DFT results

r2SCAN+rVV10 gives the reaction Ti(CH3COO)* + CH3COOH(g) → Ti(CH3COO)2* + H* (on O) at a top Ti atom (originally bonded to 5 O) on (110) face of rutile TiO2 without adsorbates (simulation cell with a 1.15 nm² cross-section parallel to the surface) (remark: not checked against measurements; a state may be metastable; sensitive to the slab's thickness) a reaction energy of the ligand's uptake of -0.87 eV.
HSE06-D3(BJ)//r2SCAN+rVV10 predicts that the reaction HfBr* + F* + HBr(g) → HfBr2* + HF(g) at a top Hf atom (originally bonded to already come out onto the surface, 6.3 Å from its site, and has 6 F) on HfO2(-111) (monoclinic, fluorinated surface, 18.3 F/nm²) (rebuilt surface structure, A_cell = 1.31 nm²) (remark: not checked against measurements; the surface has many rebuilt forms, and lower ones may exist; the surface is metastable, as it has a lower form) has a reaction energy of the ligand's uptake of 0.12 eV.
HSE06-D3(BJ)//r2SCAN+rVV10 predicts that the reaction AlBr* + F* + SiBr4(g) → AlBr2* + SiFBr3(g) at a top Al atom (originally bonded to 5 F) on α-AlF3(01-12) at its fivefold site (1.92 nm² cell) (remark: not checked against measurements; a state may be metastable) has a reaction energy of the ligand's uptake of 0.06 eV.
rev-vdW-DF2//r2SCAN+rVV10 predicts that the reaction Zn* + NMe3(g) → Zn(NMe3)* at a top Zn atom (originally bonded to 4 Cl) on (100) facet of δ-ZnCl2 (simulation cell with a 1.82 nm² cross-section parallel to the surface) (remark: not checked against measurements) has a reaction energy of the ligand's uptake of -0.82 eV.